## MgO (space group No. 225), Re dopant on a Mg site, charge state +2, 3 unpaired electrons, free-carrier scattering neglected, defect concentration 1 × 10²⁰ cm⁻³
PBEsol (partly with r²SCAN force constants) + T-matrix and Boltzmann transport results
remark: the same calculation in r2SCAN missed its lab check on dopants that give free carriers; the defect's scattering is probably a little low; leaves out scattering by the defect's spin or reorientation
reduction of the lattice thermal conductivity at 300 K: 34 %
added thermal resistivity at 300 K: 9.6 m K/kW

## aminated monoclinic HfO2(001) with 3.8 bridging NH2 and 3.8 bridging OH per nm², band of the scissor of NH2 bonded to two Hf (one mode per cell) at the reacting site before the step N-H* + SiMe3(NMe2) → N-SiMe3* + HNMe2, 1.1 nm² surface cell
GGA-PBEsol results
remark: such values missed their lab check in r2SCAN+rVV10
harmonic wavenumber: 1485 cm-1

## pristine wurtzite ZnO(10-10), C atom (in CH3O; bonded to 3 H and O) of the adsorbed product of the step MeOH → OMe* + H* (MeOH dissociates at a bond to H), at a coverage of 0.75/nm²
PBEsol ΔSCF on r²SCAN+rVV10 geometries results
remark: not checked against measurements; the product may have lower forms
core-level C 1s binding-energy shift (relative to C bonded to 3 H and O in gaseous MeOH): -1.69 eV

## bare (111)-oriented Rh, band of the bend of OH bonded to three Rh (mixed with the antisymmetric Rh-O stretch of OH bonded to three Rh; 2 modes per cell) at the reacting site after the step H2O → OH* + H* (H2O dissociates at a bond to H), 1.0 nm² surface cell
r²SCAN+rVV10 results
remark: such values missed their lab check in r2SCAN+rVV10; the product may have lower forms
harmonic wavenumber of the band's lowest mode: 492 cm-1
harmonic wavenumber of the band's highest mode: 501 cm-1

## the reaction Ru(Me-amd)2(CO)2* → Ru(Me-amd)2(CO)* + CO* on Ru(0001) precovered with 10.1 H per nm², 1.59 nm² cell, Me-amd: N,N'-dimethylacetamidinate
harmonic transition-state theory on RPBE//rev-vdW-DF2 results
remark: the search may have missed a lower arrangement of the layer; may be too fast, as any rise to the separated fragments isn't counted; the reactant is unbound in this method, so this means little
log10 of the forward rate constant in s⁻¹ (200 °C): 8.7
log10 of the forward rate constant in s⁻¹ (300 °C): 9.5
log10 of the forward rate constant in s⁻¹ (400 °C): 10.1

## amorphous In-Ga-Zn oxide (In:Ga:Zn = 3:2:1), 102 O atoms, defect-free, quenched sample 7
r²SCAN with semicore states results
remark: such values missed their lab check; a learned potential made the glass
mean size of the quadrupole coupling C_Q of ¹⁷O (over all): 3.71 MHz
mean size of the quadrupole coupling C_Q of ¹⁷O (over the 51 bonded to 3 metals): 4.81 MHz
mean size of the quadrupole coupling C_Q of ¹⁷O (over the 51 bonded to 4 metals): 2.61 MHz

## amorphous indium-zinc oxide (1:5 In:Zn), O atom (bonded to 1 In and 3 Zn at 1.93 to 2.15 Å), pristine structure from quench run 5
LAK on r²SCAN geometries results
remark: such values missed their lab check; a learned potential made the glass
quadrupole coupling C_Q of ¹⁷O: -2.33 MHz

## beta-Si3N4 (space group P63/m), Cd on Si's site, charge 0, spin 1, about Cs symmetry, nucleus: N with 3 Si at 1.74 to 1.77 Å, 2.86 Å from the atom with the most spin, mean of 2 alike
r²SCAN on HSE06 geometries results
remark: in a test radical the isotropic part was over 25% off the all-electron value
isotropic ¹⁴N hyperfine coupling a: 2.84 MHz
axial ¹⁴N hyperfine coupling b (A∥ = a + 2b): 2.09 MHz

## cleavage of the B–N bond between B(NH2)(OH) and NHB(NH2)2 by HF (aq), cluster model of BN, 3 additional explicit water molecules, 1 M etchant, associative mechanism
ωB97M-V/C-PCM//B3LYP-D4 results
remark: this method missed its lab check
Gibbs energy of the reactant complex relative to the separated reactants (25 °C): 18.8 kJ/mol
Gibbs energy of the first transition state relative to the separated reactants (B-F forms, 25 °C): 47.9 kJ/mol
Gibbs energy of the first intermediate relative to the separated reactants (adduct, 25 °C): -11.2 kJ/mol
Gibbs energy of the second intermediate relative to the separated reactants (adduct, 25 °C): 20.2 kJ/mol
Gibbs energy of the third intermediate relative to the separated reactants (adduct, 25 °C): 6.2 kJ/mol
Gibbs energy of the fourth transition state relative to the separated reactants (B-N breaks, 25 °C): 29.9 kJ/mol

## second transition state in the aqueous cleavage of the Si-H bond of Si(SiH3)2F-H (a cluster model of silicon) by OH⁻ with N(CH3)4⁺, 3 further explicit waters, etchant at 1 mol/L, its parts already together, associative path; at this point: Si-H breaks and 2 H transfers
ωB97M-V/SMD//B3LYP-D4 results
Si-H Wiberg bond order (bond to the leaving group): 0.20
intrinsic atomic orbital charge on the central Si: 1.04 e
intrinsic atomic orbital charge on the leaving H: -0.30 e

## 4H-SiC (space group P63mc), Al on Si's site next to B on Si's site, 4H polytype, charge 0, on the Si site with 4 C at 1.88 to 1.89 Å and the Si site with 4 C at 1.89 to 1.90 Å, atom: B with 3 C at 1.60 to 1.66 Å, part of the defect
r²SCAN results
Bader charge of B (ground state): 1.75 e

## NbB2 (space group No. 191), Fe_i diffusion
r²SCAN results
Bader charge of Fe (at the transition state): -0.28 e
magnetic moment of Fe (at the transition state): 0 μB
relaxation volume (at the transition state): 16.5 Å³
shortest Fe-B distance (at the transition state): 1.95 Å
shortest Fe-Nb distance (at the transition state): 1.96 Å

## 3C-SiC crystal (F-43m) with 3.0×10²¹ vanadium atoms per cubic centimeter incorporated on 6.25% of its silicon sites, periodic impurity array (q = 0), undoped r2SCAN latt. params., site sym. -42m, w/o SOC
HSE06 on r²SCAN geometries results
remark: not checked against measurements; another form is close in energy, and other methods may prefer it
shift of the valence band edge on doping (aligned at the host's cores): -0.235 eV
spectral weight kept by the valence band edge: 87 %
share of the valence band edge on V: 4.2 %
spin splitting of the valence band edge (minority minus majority): 0.018 eV
shift of the conduction band edge on doping (aligned at the host's cores): -0.005 eV
spectral weight kept by the conduction band edge: 84 %

## wurtzite BeO (space group No. 186), Ir dopant on a Be site, dopant-favourable growth limit, (Δμ_Ir, Δμ_Be) = (0, -4.52) eV with respect to the elements
r²SCAN with HSE06 band edges results
remark: an unsure finite-size correction; not converged with the cell's size; not checked against measurements
formation energy with Fermi level at valence band top (charge -5): 43.51 eV

## breaking of the Si–H bond in Si(OH)3-H by aqueous NH2O⁻, 3 additional explicit water molecules, 1 M etchant, associative mechanism
ωB97M-V/SMD//B3LYP-D4 results
remark: this method missed its lab check
gas-phase electronic part of the Gibbs energy barrier at 25 °C: 77.3 kJ/mol
continuum solvation part of the Gibbs energy barrier at 25 °C: -1.0 kJ/mol
zero-point part of the Gibbs energy barrier at 25 °C: -12.1 kJ/mol
thermal enthalpy part of the Gibbs energy barrier at 25 °C: -1.0 kJ/mol
entropic (-TΔS) part of the Gibbs energy barrier at 25 °C: 1.9 kJ/mol

## a shorted capacitor of tetragonal (P4mm) PbZr0.5Ti0.5O3 (001) between Pd(001) electrodes, 16 cation planes thick, ending in (Zr,Ti)O2 below and PbO above, ordered alloy, fcc Pd strained to fit the film, single domain, polarized away from the top interface, planes counted from the interface that the polarization points away from
r²SCAN+rVV10 results
remark: not checked against measurements; an interface reacted
mean cation Bader charge in cation plane 7: 1.40 e
mean cation Bader charge in cation plane 8: 2.46 e
mean cation Bader charge in cation plane 9: 1.40 e
mean cation Bader charge in cation plane 10: 2.46 e
mean cation Bader charge in cation plane 11: 1.40 e
mean cation Bader charge in cation plane 12: 2.46 e

## monoclinic ZrO2, Ge dopant on a Zr site complexed with a C dopant on an O site, global-minimum configuration found for each charge state
DD-r²SCAN results
remark: not checked against measurements
relaxation volume (charge -2, Fermi level at the valence band top): 9.9 Å³
relaxation volume (charge -2, Fermi level at the conduction band bottom): 9.3 Å³
slope of the formation energy with tensile biaxial strain in the (001) plane (charge -2, Fermi level at the valence band top): -98 meV/%
slope of the formation energy with tensile strain under uniaxial stress along [100] (charge -2, Fermi level at the valence band top): -180 meV/%

## wurtzite AlN (space group No. 186), Mg dopant on an Al site complexed with a Ge dopant on an Al site, charge +1, spin 1/2, about Cs symmetry, nucleus: Al with 4 N at 1.87 to 1.91 Å, 1.91 Å from the atom with the most spin
r²SCAN on HSE06 geometries results
remark: the isotropic part lacks core polarization
isotropic ²⁷Al hyperfine coupling a: -22.8 MHz
axial ²⁷Al hyperfine coupling b (A∥ = a + 2b): 0.82 MHz

## p(2×1)-O/W(110) (0.5 ML, threefold hollow), N atom (in H3N2; bonded to 2 H and N, and to W of the surface) of the adsorbed product of the step N2H4 → NHNH2* + H* (N2H4 dissociates at a bond to H), at a coverage of 0.88/nm²
PBEsol ΔSCF on r²SCAN+rVV10 geometries results
remark: its lab check passed, but had no case like this; the product may have lower forms
core-level N 1s binding energy (from the Fermi level, calibrated to one measured line): 400.84 eV

## a single Ta adatom on Co(0001) under 3% of biaxial tension
transition-state theory on RPBE results
remark: not checked against measurements
rate per path of hopping in the easiest direction (25 °C): 1.7e+07 s⁻¹
rate per path of hopping in the easiest direction (100 °C): 1.8e+08 s⁻¹
rate per path of hopping in the easiest direction (250 °C): 2.7e+09 s⁻¹
rate per path of hopping in the easiest direction (400 °C): 1.2e+10 s⁻¹

## reaction [Hf(C2H3O2)(OH)5]²⁻ + C2H4O2 ⇌ [Hf(C2H3O2)2(OH)4]²⁻ + H2O in aqueous solution, ligand, in any protonation state: acetate
LC-ωPBE-D3(BJ)/SMD//B3LYP-D4 with no outer waters results
remark: not checked against measurements, and ωB97M-V/SMD's mean absolute error on binding constants is 9.3 log units
log10 of the equilibrium constant at 25 °C: 5.6

## Ag-for-Al substitution at the (112)[1-10] symmetric tilt grain boundary in the θ phase CuAl2, 1 solute atom per 0.83 nm²
RPBE results
remark: not checked against measurements
segregation energy from a substitutional site in bulk CuAl2 (negative if bound) (most stable site): -0.54 eV

## adsorbate-free Ir (111) facet, C atom (in C2H5; bonded to 3 H and C; one of 2 alike) of reacted GaEt3 (split into C2H5Ga (on Ir) and 2 × C2H5 (on Ir)), at a coverage of 0.98/nm²
r²SCAN+rVV10 results
remark: other products may be lower
shortest bond length C-H: 1.09 Å
longest bond length C-H: 1.10 Å
bond length C-C: 1.52 Å
height above the adsorbate-free surface's top heavy atom: 3.0 Å

## an extra N atom in amorphous Ta75Si25, mean over cells, at the highest saddle of the easiest endless path
r²SCAN results
remark: a learned potential made the glass
distance from N to the nearest host atom: 1.90 Å
coordination number of N: 4.7